Simulation summary

| compound | space group | theory | result |
|---|---|---|---|
| ordered Na$_{0.25}$Li$_{0.75}$I | Pmn2$_1$, #31 | r2SCAN+rVV10 | volume 34.4 Å³ per atom |
| CsBiF4 | P21 | rev-vdW-DF2 | formation energy -2.67 eV per atom |
| NaSn2P2 | R-3m | r2SCAN meta-GGA | net magnetic moment 0.00 μB per atom |
| HgNb$_2$Ti$_2$ | I4/mmm, #139 | r2SCAN+rVV10 | net magnetic moment 0.00 μB per atom |
| ScCa$_2$KO$_4$ | Cmmm, #65 | HSE06 hybrid DFT | calculated least direct gap 5.18 eV |
| Hg$_2$BaCs$_2$F$_4$ | C2/m, #12 | the Bethe-Salpeter equation (on r2SCAN's bands) | binding energy of the lowest singlet exciton by the Bethe-Salpeter equation 0.940 eV; height of the first bright exciton above the lowest singlet 0.000 meV; separation of the lowest singlet from the first that isn't dark 0.000 meV; total oscillator strength of the first bright exciton 5.32 per nm³; best-polarised oscillator strength of the first bright exciton 16.0 per nm³; height of the lowest singlet exciton above the lowest triplet 428.7 meV |
| BiRb$_2$F$_5$ | P4/mmm, #123 | r2SCAN meta-GGA | calculated least direct gap 3.97 eV |
| Pt$_3$Pb$_2$O$_8$ | C2/m, #12 | r2SCAN meta-GGA | net magnetic moment 0.00 μB per atom |